We ran r²SCAN+rVV10 on the reaction PH2C(CH3)3(g) → PHC(CH3)3* + H* (dissociative adsorption; PHC(CH3)3 goes to the In atom and H to the P atom) at two bonded surface atoms (bare In and bare P) on (2×2) reconstruction of clean InP(111)A (1.80 nm² surface cell) and found that its Bader charge on the reacting In atom in the transition state is 0.89 e and its Bader charge on the reacting H atom in the transition state is 0.03 e.